YNi4Al8 in I4/mmm, no. 139, (101) facet, Al termination above Ni2Al2 / r2SCAN / workfunction 4.43 eV
Sr2NiPt3Al4 in P-4m2, no. 115, (101) facet, 2 Sr termination above PtAl / r2SCAN / workfunction 2.15 eV
YCo3B2 in P6/mmm, no. 191, (0001) facet, YB2 termination above 3 Co / r2SCAN / workfunction 2.96 eV
Ca5Ga3 in I4/mcm, no. 140, (110) facet, half a plane of Ca2Ga2 termination above 2 Ca / r2SCAN / workfunction 2.73 eV